DFT results

- V2O3(OH)2 (001) (space group C2/m), outermost layer H, subsurface O, from the bulk band edges: HSE06 hybrid DFT electron affinity (EA) 3.39 eV
- CaGe2O5 (110) (space group P-1), outermost layer 2 O, subsurface O, from the bulk band edges: HSE06 hybrid DFT electron affinity (EA) 3.40 eV
- Rb4CdBr6 (10-11) (space group R-3c), outermost layer Rb, subsurface Br, from the bulk band edges: r²SCAN+rVV10 electron affinity (EA) 2.48 eV
- rock-salt BaTe (110) (space group Fm-3m), outermost layer half a plane of BaTe, subsurface BaTe, from the bulk band edges: r²SCAN+rVV10 electron affinity (EA) 2.68 eV [expt.: BaTe (cubic, Fm-3m): electron affinity 1.43 eV (298 K)]
- La3InTe6 (space group Cmc21), (110) surface, ending in Te over LaTe, from the bulk band edges: r²SCAN+rVV10 electron affinity (EA) 3.97 eV
- K3Ta2AsS11 (010) (space group Cc), outermost layer S, subsurface 2 K, from the bulk band edges: HSE06 hybrid DFT electron affinity (EA) 2.64 eV
- Bi2TiO5 (space group Cmc21), (310) surface, ending in O over O, from the bulk band edges: HSE06 hybrid DFT electron affinity (EA) 3.76 eV
- MgBeO2 (010) (space group Pna21), outermost layer O, subsurface MgBe, from the bulk band edges: r2SCAN meta-GGA electron affinity (EA) 0.79 eV
- InSb2S4Cl (20-1) (space group C2/m), outermost layer Cl (out of Sb2Cl), subsurface In, from the bulk band edges: r²SCAN+rVV10 electron affinity (EA) 4.82 eV
- BaLaAgSe2S (011) (space group Cmcm), outermost layer Ag, subsurface Se, from the bulk band edges: r²SCAN+rVV10 electron affinity (EA) 3.76 eV
- CdGa2SnAs4 (101) (space group I-42m), outermost layer half a plane of Cd, subsurface As, from the bulk band edges: r²SCAN+rVV10 electron affinity (EA) 4.56 eV
- cubic perovskite CsCdF3 (210) (space group Pm-3m), outermost layer half a plane of CsF, subsurface CdF2, from the bulk band edges: HSE06 hybrid DFT electron affinity (EA) 2.06 eV
- Bi2(SeO3)2(SeO4) (space group C2/c), (310)-oriented surface, outermost layer Bi, subsurface BiO3, from the bulk band edges: HSE06 hybrid DFT electron affinity (EA) 2.37 eV
- MgAu2F8 (110) (space group C2/m), outermost layer F, subsurface AuF, from the bulk band edges: r²SCAN+rVV10 electron affinity (EA) 7.38 eV
- clinopyroxene ZnSiO3 (100) (space group C2/c), outermost layer half a plane of Zn, subsurface 2 O, from the bulk band edges: r2SCAN meta-GGA electron affinity (EA) 2.30 eV
- MgZnMnF6 (10-12) (space group P-31c), outermost layer 2 F, subsurface 2 F and MgZn, from the bulk band edges: HSE06 hybrid DFT electron affinity (EA) 2.79 eV
- Co(VO)2(PO4)2 (001) (space group P21/c), outermost layer O (out of O2P), subsurface O, V, O, OP (out of O2P) and O, from the bulk band edges: r²SCAN+U electron affinity (EA) 7.06 eV
- NaAlTe2 (110) (space group I4/mcm), outermost layer half a plane of Na, subsurface Te, from the bulk band edges: r²SCAN+rVV10 electron affinity (EA) 2.35 eV
- Bi2(CO3)3 (110) (space group I213), outermost layer half a plane of CO, subsurface O, from the bulk band edges: r2SCAN meta-GGA electron affinity (EA) 2.73 eV
- Ba3P2O (010) (space group Pbam), outermost layer Ba, subsurface O, from the bulk band edges: r²SCAN+rVV10 (remark: The ionisation energy lies outside the usual range, so it may be wrong) electron affinity (EA) 0.71 eV
- CuCr2O4 (space group I41/amd), (101) surface, ending in half a plane of Cr over Cu, from the bulk band edges: HSE06 hybrid DFT electron affinity (EA) 3.23 eV
- Co(OH)2 (100) (space group C2/m), outermost layer OH, subsurface Co, from the bulk band edges: r²SCAN+U+rVV10 electron affinity (EA) 0.93 eV
- chalcostibite CuSbS2 (001), outermost layer CuS, subsurface S, from the bulk band edges: r²SCAN+rVV10 electron affinity (EA) 4.28 eV [expt.: CuSbS2 (Pnma): electron affinity 3.43 eV (XPS)]
- AsO2 (100) (space group Pnma), outermost layer O (out of 3 O), subsurface As, 2 O (out of 3 O) and As, from the bulk band edges: r²SCAN+rVV10 electron affinity (EA) 4.91 eV
- ordered Ga0.25Al0.75Sb (110) (space group P-43m), outermost layer GaAlSb2, subsurface Al2Sb2, from the bulk band edges: HSE06 hybrid DFT electron affinity (EA) 4.01 eV
- Al5C3N (10-10) (space group P63/mmc), outermost layer Al3C2, subsurface Al4C2N2, from the bulk band edges: HSE06 hybrid DFT electron affinity (EA) 2.80 eV
- Rb5InPb8 (01-12) (space group R-3m), outermost layer RbPb, subsurface Rb, from the bulk band edges: r2SCAN meta-GGA electron affinity (EA) 1.94 eV
- La2O2(SO4) (space group C2/c), (001)-oriented surface, outermost layer La, subsurface O, from the bulk band edges: r2SCAN meta-GGA electron affinity (EA) -0.03 eV
- Ca2MgSb2 (space group Cmc21), (010) surface, ending in Ca over Sb, from the bulk band edges: HSE06 hybrid DFT electron affinity (EA) 2.56 eV
- CaCuSi4O10 (space group P4/ncc), (102) surface, ending in O over O and Cu, from the bulk band edges: r2SCAN meta-GGA electron affinity (EA) 4.37 eV
- AgCoF5 (space group C2/c), (001) surface, ending in half a plane of F over F and F, from the bulk band edges: r²SCAN+U electron affinity (EA) 7.60 eV
- Rb2Co3S4 (space group Ibam), (112) surface, ending in half a plane of Co over RbS, from the bulk band edges: HSE06 hybrid DFT electron affinity (EA) 2.31 eV